Calculated properties

| formula | symmetry | theory | remark | E_mix (ref. Rb2FBr and Rb2FCl, both P4/mbm) [meV per atom] |
|---|---|---|---|---|
| Rb4F2BrCl | P4/m, tetragonal | revPBE+D3(BJ) | doubtful: it includes the strain energy of another functional's geometry | 1.831 |